Calculated properties

H2 adsorbed on Si-terminated tetragonal MoSi2(112) precovered with 3.2 CH per nm² (slab area 1.24 × 10⁻¹⁴ cm² per cell) was studied in r2SCAN+rVV10//rev-vdW-DF2 (remark: the same calculation in rev-vdW-DF2 missed its lab check on clean surfaces), where its adsorption energy ΔE_ads (exothermic negative) equals -0.08 eV and its shift in adsorption energy vs. the clean surface (positive if weaker) equals -0.02 eV.
the dissociation of SiH3(OAc)⁻ into SiH2(OAc)⁻ and H in the gas phase was studied in ωB97M-V//ωB97X-D3(BJ) (remark: not checked against measurements; the ion is at best metastable), where its energy change on dissociation at 0 K equals 1.64 eV.
An O atom (bonded to 4 Zn; 2.85 Å from the defect) at an O vacancy holding one H (charge -1; as H on metal; the missing O was bonded to 2 Ga and 1 Zn; nearest metals Zn at 1.6 Å, Ga at 1.8 Å, Zn at 3.0 Å, Ga at 3.2 Å and Zn at 3.3 Å) in amorphous Ga-Zn oxide (Ga:Zn = 1:2) was studied in LAK on r2SCAN geometries (remark: such values missed their lab check; a learned potential made the glass; metals trap two of the electrons, and in HSE06 such forms are almost never as stable as charge +1), where its ¹⁷O quadrupolar coupling constant C_Q equals -1.89 MHz.
a free-standing (100) film of 5 cation layers cut from rutile (P42/mnm) SnO2 (bare) was studied in r2SCAN+rVV10 (remark: not checked against measurements), where its effective coordination number (ECN) in cation layer 1 from the surface, top and bottom averaged equals 4.9, its effective coordination number (ECN) in cation layer 2 from the surface, top and bottom averaged equals 6.0 and its effective coordination number (ECN) in cation layer 3 from the surface, top and bottom averaged equals 6.0.
Within ωB97M-V//ωB97X-D3(BJ), the gas-phase reaction e + (InCl3)2 → InCl3⁺ + InCl3 + 2e (dissociative ionisation) (remark: not checked against measurements) is found to have a reaction threshold energy from thermochemistry at 0 K of 12.32 eV.
Within r2SCAN-D4//ωB97X-D3(BJ), gaseous C6H5I (name: iodobenzene) (remark: this method's mean absolute error is over its lab check's limit) is found to have a VIE of 8.48 eV.
the reaction 3 MoH2Cp2(g) + SiCl4(g) + 8 H2(g) → Mo3Si(s) + 3 CpH(g) + 15/2 C2H4(g) + 4 HCl(g) was studied in optB88-vdW//rev-vdW-DF2 (remark: this method missed its lab check, putting depositions too far uphill), where its reaction energy without zero-point or thermal corrections equals 2.01 eV, its Gibbs free energy of reaction at 200 °C and 1 bar partial pressure of each gas equals -0.27 eV, its Gibbs free energy of reaction at 300 °C and 1 bar partial pressure of each gas equals -0.97 eV and its Gibbs free energy of reaction at 400 °C and 1 bar partial pressure of each gas equals -1.62 eV.
non-polar orthorhombic HfO2 (space group Pbcn) doped with 12.5 cat.% Al and charge-balanced by oxygen vacancies on 3.12% of oxygen sites (relaxed lattice parameters and positions (zero stress), one Hf28Al4O62 SQS, no configurational averaging) was studied in HSE06 on r2SCAN+rVV10 geometries (remark: not checked against measurements), where its calculated bandgap (counting any defect levels) equals 5.59 eV.
Within ωB97M-V//ωB97X-D3(BJ), gaseous RuBr(CO)2 (name: bromodicarbonylruthenium) is found to have a Br 4p AO contribution to the ionized MO (vertical ionization) of 52 %, a Ru 4d AO contribution to the ionized MO (vertical ionization) of 35 %, an O 2p AO contribution to the ionized MO (vertical ionization) of 6 %, a C 2p AO contribution to the ionized MO (vertical ionization) of 6 % and a r.m.s. radius of the orbital that loses an electron on vertical ionisation of 2.0 Å.
the gas-phase reaction SiH2Cl2 + N2H4 → SiH2ClNHNH2 + HCl was studied in PBE0-D3(BJ)//ωB97X-D3(BJ), where its heat of reaction ΔH at 298 K equals 27.9 kJ mol⁻¹.
Within transition-state theory on ωB97M-V//r2SCAN+rVV10, tricarbonyl(trimethylenemethane)ruthenium adsorbed on a full inhibitor layer of acetylacetone (enol) (bound by Hacac + OH* → C5H7O2* + H2O; 3.1 per nm²) on amorphous Ta2O5 with 4.7 OH per nm² (1.27 nm² cell) (remark: not checked against measurements; one patch of a glass that a learned potential made; the slab has a lower form; with estimated vibrations) is found to have an Arrhenius activation energy for molecular desorption (250 °C) of 0.66 eV, a base-10 logarithm of the rate constant for desorption of the intact molecule in s⁻¹ at 150 °C of 9.7, a base-10 logarithm of the rate constant for desorption of the intact molecule in s⁻¹ at 250 °C of 11.2 and a base-10 logarithm of the rate constant for desorption of the intact molecule in s⁻¹ at 350 °C of 12.2.
cation-substituted wurtzite AlN with 12.5 Mg and 12.5 Zr atoms per 100 cation sites and the dopants filling whole columns normal to the basal plane (unstrained Al36Mg6Zr6N48 supercell) was studied in LDA (remark: not checked against measurements), where its cell parameter a equals 3.193 Å and its c equals 4.959 Å.
the gas-phase reaction Fe(CO)4(CNMe) → Fe(CO)4 + CNMe (CNMe: methyl isocyanide) was studied in PBE0-D3(BJ), where its r(Fe-C), leaving ligand, reactant geometry equals 1.844 Å, its overall Wiberg-Mayer bond order between the leaving ligand and the rest of the complex equals 0.64, its relaxed force constant of the cleaved bond, before cleavage equals 255 N/m, its sum of Bader atomic charges over the leaving ligand in the reactant equals 0.04 e and its non-ZPE-corrected dissociation energy to fragments in their unrelaxed geometries equals 262 kJ mol⁻¹.
Within RPBE + transition-state theory with r2SCAN vibrations, V_Pd in palladium monosilicide in Pnma (remark: the same calculation in r2SCAN missed its lab check on diffusion in compounds; a lower path may exist) is found to have a base-10 logarithm of the c-axis defect diffusivity in cm²/s at 300 °C of -18.3.
Within r2SCAN, a Ga atom (bonded to 4 O; to 5 O without the defect; 2.43 Å from the defect) at an O vacancy (charge 0; the missing O was bonded to 3 In and 1 Ga; nearest metals In at 1.8 Å, In at 2.0 Å, In at 2.2 Å, Ga at 2.4 Å and Ga at 3.3 Å) in glassy InGaZnO4 (remark: such values missed their lab check; a learned potential made the glass) is found to have a ⁷¹Ga quadrupolar coupling constant C_Q of 25.9 MHz and an asymmetry η_Q of the quadrupole coupling tensor of 0.27.
Within scalar-relativistic r2SCAN, a single gas-phase pair of neutral Mn and Os atoms (lowest electronic state found, unrestricted calculation) is found to have a difference between the numbers of majority- and minority-spin electrons at 0.3 Å of 3, a difference between the numbers of majority- and minority-spin electrons at 0.35 Å of 3, a difference between the numbers of majority- and minority-spin electrons at 0.4 Å of 1, a difference between the numbers of majority- and minority-spin electrons at 0.45 Å of 1, a difference between the numbers of majority- and minority-spin electrons at 0.5 Å of 3 and a difference between the numbers of majority- and minority-spin electrons at 0.6 Å of 5.
the initial intermediate in aqueous-phase In–P bond breaking by HF in the InCl2(H2O)–PH2 cluster model of InP (3 further explicit waters, etchant at 1 mol/L, a path on which the metal first binds the new group; at this point: with the bond whole and a new group other than water on the metal) was studied in ωB97M-V/SMD//B3LYP-D4, where its WBI of the In–P bond to the leaving group equals 0.94, its IAO charge on the central In atom equals 1.11 e, its IAO charge on the leaving P equals -0.22 e and its Wiberg index of the In–F bond just formed equals 0.36.
An O atom (bonded to 1 In, 1 Ga and 1 Zn; 2.63 Å from the defect) at interstitial H (charge -1; as a hydroxyl; nearest metals Ga at 2.4 Å, In at 2.6 Å, Zn at 2.9 Å, Ga at 3.1 Å and Ga at 3.3 Å) in amorphous indium gallium zinc oxide with an atomic ratio of In:Ga:Zn = 1:1:2 was studied in LAK on r2SCAN geometries (remark: such values missed their lab check; a learned potential made the glass; metals trap two of the electrons, and in HSE06 such forms are almost never as stable as charge +1; includes a lasting rearrangement of the glass), where its ¹⁷O quadrupolar coupling constant C_Q equals 5.53 MHz.
A freestanding [110]-oriented nanowire, 0.44 nm in diameter, of tantalum metal in Im-3m (4 atoms/cell) was studied in RPBE on rescaled r2SCAN geometries (remark: this method missed its lab check on elements' work functions; run without spin, though it may be magnetic), where its work function equals 3.56 eV.
Within PBEsol ΔSCF on r2SCAN geometries, N on O's site next to interstitial H in monoclinic ZrO2 in P21/c (charge 0, on the O site with 3 Zr at 2.05 to 2.16 Å, atom: O with 4 Zr at 2.13 to 2.28 Å and 1 N at 2.60 Å, 2.6 Å from the defect) (remark: such values missed their lab check) is found to have a ΔE_B(O 1s) relative to the same site in the perfect lattice of -0.13 eV and an O 1s core-level shift with respect to the site-averaged pristine bulk value of 0.09 eV.
Within transition-state theory on r2SCAN+rVV10, HfI4 adsorbed on a full inhibitor layer of acetic acid (bound by AcOH + NH2* → C2H3O2* + NH3; 4.3 per nm²), less one molecule per cell, on non-crystalline Si3N4 with 4.3 surface NH2 and 4.3 surface NH per square nanometer (in-plane cell area 1.16 nm², pressure of the gas 10 Pa) (remark: not checked against measurements; one patch of a glass that a learned potential made; the slab has a lower form; with estimated vibrations) is found to have a log10 θ_eq of the intact molecule at 250 °C, neglecting reactions of 0.0.
the gas-phase reaction LaCp2(OEt) → LaCp2 + OEt was studied in r2SCAN-D4//PBE0-D3(BJ) (remark: not checked against measurements), where its bond dissociation enthalpy (BDE) at 298 K equals 443.7 kJ mol⁻¹.
Within transition-state theory on r2SCAN+rVV10, the reaction Ru(EtCp)(dmpd) → Ru(EtCp)* + dmpd* (Ru(EtCp)(dmpd) = (2,4-dimethylpentadienyl)(ethylcyclopentadienyl)ruthenium) at a full inhibitor layer of pyridine (bound by pyridine → C5H4N* + ½ H2; 4.5 per nm²), less one molecule per cell, on TiN (100), bare (in-plane cell area 1.78 nm², pressure of the gas 10 Pa) (remark: not checked against measurements; a structure isn't fully relaxed; from a constrained structure, not a true saddle; its electronic state is in doubt; with estimated vibrations) is found to have a base-10 logarithm of the Arrhenius A factor for reaction from the adsorbed precursor state in s⁻¹ at 250 °C of 13.6 and a log10 of the surface reaction rate constant relative to the adsorbed state, k in s⁻¹, T = 250 °C of -55.5.
gaseous SiMe2(OMe)2⁺ (doublet, cation of: dimethoxydimethylsilane) was studied in ωB97X-D3(BJ), where its Si Hirshfeld charge equals 0.59 e, its lowest Hirshfeld charge on a single methyl ligand equals 0.09 e, its maximum Hirshfeld charge on a single methyl ligand equals 0.29 e, its Hirshfeld charge per OMe ligand equals 0.02 e, its Hirshfeld spin density on Si equals 0.12 and its min. Hirshfeld spin on one Me ligand equals 0.08.